Calculated properties

* α-cristobalite SiO2(101) with a single-silanol density of 4.9 nm⁻², band of the Ta-O stretch of OH bonded to Ta (one mode per cell) at the reacting site after the step Ta-O-H* + HfCl4 → Ta-O-HfCl3* + HCl (earlier: TaCl5 binds at O-H and loses Cl as HCl, then H2O replaces the grafted group's Cl with OH, releasing HCl (four times)), supercell cross-section 1.6 nm²: rev-vdW-DF2 (remark: the product may have lower forms) mean bond distance of the stretching bonds 1.878 angstrom